the aqueous cleavage of the Ge-Si bond of Ge(SiH3)3-SiH3 (a cluster model of SiGe) by HF2⁻, 3 further explicit waters, etchant at 1 mol/L, direct path with no adduct; r2SCAN-D4/SMD//B3LYP-D4 (remark: this method missed its lab check; ωB97M-V's barriers for Ge and SiGe are far above those from measured etch rates); overall free-energy barrier ΔG‡ (25 °C, largest climb from the reactants or any earlier minimum) 177.1 kJ/mol; log10 of the per-bond transition state theory rate in s⁻¹ at 25 °C in 1 M etchant -18.2
the reaction Co(CH2CHCH2)(CO)3* + H* → Co(CO)3* + CH3CHCH2* on Si-terminated CoSi2(111); harmonic transition-state theory on r2SCAN+rVV10//rev-vdW-DF2 (remark: the same calculation in rev-vdW-DF2 missed its lab check on barriers; an adsorbed state has a lower form, perhaps behind a barrier; the path may rise further; a lower path, on which other bonds change too, may exist; only an estimate, as no saddle converged); log10 of the forward rate coefficient in s⁻¹ per surface site at 200 °C, for unit coverages of the reactants 2.7; log10 of the forward rate coefficient in s⁻¹ per surface site at 300 °C, for unit coverages of the reactants 4.4; log10 of the forward rate coefficient in s⁻¹ per surface site at 400 °C, for unit coverages of the reactants 5.6
hydroxylated α-Al₂O₃(0001) (15.3 bridging OH/nm²), band of the symmetric Si-C stretch of CH3 bonded to Si (one mode per cell) at the reacting site after the step O-H* + SiMe3(NMe2) → O-SiMe3* + HNMe2, cell area 1.4 nm²; DFT-PBEsol (remark: the product may have lower forms); mean bond length ⟨r⟩ of the stretching bonds 1.887 angstrom
amorphous Ga-Zn oxide (Ga:Zn = 2:1), Zn atom (neighbours O at 1.95, 1.95, 1.99 and 2.03 Å; nearest metal Ga at 2.93 Å; 2.83 Å from the defect) at interstitial H (charge 0; as H on metal; nearest metals Zn at 1.8 Å, Zn at 1.9 Å, Zn at 2.8 Å, Zn at 3.1 Å and Ga at 3.3 Å); HSE06 on r2SCAN geometries (remark: a learned potential made the glass; this form is never the stable one in HSE06); integrated s spin density within the atom's PAW sphere -0.001 electrons; atomic p spin population (PAW sphere) -0.001 electrons; d-projected spin population within the atomic PAW sphere 0.001 electrons